Computed values

crystal	system	theory	remark	C_Q (e²qQ/h) of ¹⁷O [MHz]	EFG asymmetry parameter η
InGaZnO₄ in a low-density amorphous state at 5.24 g/cm³	O atom (bonded to 2 Ga and 1 Zn; 2.80 Å from the defect) at an O vacancy holding one H (charge +1; as H on metal; the missing O was bonded to 2 In and 1 Ga; nearest metals Ga at 1.8 Å, In at 2.3 Å, In at 2.4 Å, Ga at 3.3 Å and In at 3.4 Å)	DFT (r2SCAN)	such values missed their lab check; a learned potential made the glass	5.42	0.35